First-principles data

Within HSE06, CuPtW in No. 187 is found to have a calculated band-gap energy of 0.00 eV.